{"formula": "InGaBAlP4", "sg": "Pm, #6", "case": "uniaxial strain ε = -3.6% along [001]", "xc": "RS-DDH", "theoretical lowest direct bandgap [eV]": 1.163}
{"formula": "MgSnCl6", "sg": "R-3", "xc": "HSE06", "theoretical lowest direct bandgap [eV]": 3.674, "harmonic mean of the directional hole effective masses [m_e]": 1.070}
{"formula": "BaCu2S2", "sg": "I41/amd, #141", "case": "biaxially strained by -1% in the (001) plane", "measured": "unstrained BaCu2S2 (α, Pnma): band gap = 2.3 eV", "xc": "PBEsol", "theoretical lowest direct bandgap [eV]": 1.399}
{"formula": "B3As2Sb", "sg": "I-4m2, #119", "case": "pressure: 10 GPa", "xc": "rMS-RPBEl", "theoretical lowest direct bandgap [eV]": 0.966}
{"formula": "trifluorosilane", "sg": "Cmc21, #36", "case": "pressure: 3 GPa", "xc": "optB86b-vdW", "theoretical lowest direct bandgap [eV]": 8.344}
{"formula": "B2Al3As5", "sg": "I-4m2", "xc": "rVV10", "theoretical lowest direct bandgap [eV]": 0.600}
{"formula": "PbZn3SeTe3", "sg": "Pmm2, #25", "xc": "HSE06", "theoretical lowest direct bandgap [eV]": 2.185, "harmonic mean of the directional hole effective masses [m_e]": 0.581}
{"formula": "BaScCuTe3", "sg": "P21/m, #11", "xc": "HISS+SOC", "theoretical lowest direct bandgap [eV]": 0.944}